Simulation summary

1. bare (0001) surface of α-Al₂O₃, surface Al atom (bonded to 3 O, and to N of the adsorbate; 0.3 Å above the adsorbate-free surface's top heavy atom; one of 2 alike) beside intact adsorbed SiMe2(NMe2)2, surface coverage 0.73 nm⁻²: r2SCAN ΔSCF on r2SCAN+rVV10 geometries (remark: its lab check passed, but had no case like this; at best metastable, as a reacted form is lower) aluminum 2p3/2 core-electron binding energy shift (ΔCEBE) from the same level in the substrate -0.40 eV, initial-state Al 2p3/2 chemical shift referenced to the substrate signal -0.63 eV, final-state term of ΔEB(Al 2p3/2) relative to the substrate peak 0.23 eV